Calculated properties

| formula | symmetry | method | result |
|---|---|---|---|
| Cu2CoFe3(PO4)6 | P1 | r2SCAN+U | average volume of copper atoms by Bader partitioning 10.5 Å^3; average volume of cobalt atoms by Bader partitioning 7.5 Å^3; average volume of iron atoms by Bader partitioning 7.3 Å^3; average volume of phosphorus atoms by Bader partitioning 2.8 Å^3; average volume of oxygen atoms by Bader partitioning 15.0 Å^3 |
| monoclinic CsCuPaTe$_4$ | P2$_1$/m, no. 11 | r2SCAN+rVV10 | average Bader charge of Cs 0.76 e; average Bader charge of Cu 0.13 e; average Bader charge of Pa 1.86 e; average Bader charge of Te -0.69 e |
| Hf6CoSn2 | P-62m | r2SCAN | interband contribution to ε$_2$ at 0.5 eV 39; interband contribution to ε$_2$ at 0.75 eV 25; interband contribution to ε$_2$ at 1 eV 20; interband contribution to ε$_2$ at 1.25 eV 22; interband contribution to ε$_2$ at 1.5 eV 23; interband contribution to ε$_2$ at 2 eV 18 |
| trigonal TlMnInF$_6$ | P$\bar{3}$1c, no. 163 | r2SCAN+U shifted to the HSE06 gap | n(0) 1.54; electronic contribution to the dielectric constant 2.37; real part of the complex refractive index at 589 nm 1.56; long-wavelength birefringence 0.006; 589 nm birefringence 0.006; V$_d$ 43 |